Simulation summary

DFT-HSE06 predicts that Mg substituting for Ag (site 4 of 5) in Ag5CuAl4 (Pm) (1 in 20) has a substitutional energy of -0.03 eV. rVV10 predicts that a neutral tellurium antisite on the titanium site (Te(Ti)) (next to 6 Se) in ordered Zr0.5Ti0.5Se1.5Te0.5 (#6) (24-atom host supercell) has a DOS near E_F (about ±0.4 eV) of 0.311 states/eV per atom. MACE-MPA-0 (machine-learned potential) gives Sb3Te2Se2 (#12) a formation enthalpy of -0.19 eV per atom. vdW-DF3-opt1 predicts that calcium substituting for magnesium (Ca(Mg)) (next to 5 Mg, 8 Rh and 1 Sc) in Mg4ScRh5 (#123) (1/16 substitution) (remark: doubtful: it includes the strain energy of another functional's geometry) has a substitutional energy of 0.60 eV.